First-principles data

Crystal & Case & Method & Remark & Formation energy for an electron chemical potential equal to the electrode Fermi level, using double-hcp La and hcp Hf as elemental references [eV] \\
\hline
La on Hf's site in a stack of monoclinic HfO2(010) between Pt(111) electrodes & 10.5 Å from the electrode's outer plane at interface 2, in the monoclinic HfO2, at a site bonded to 7 O, 9.4×10¹³ per cm² & r²SCAN & one site in one model; not checked against measurements & 2.19 \\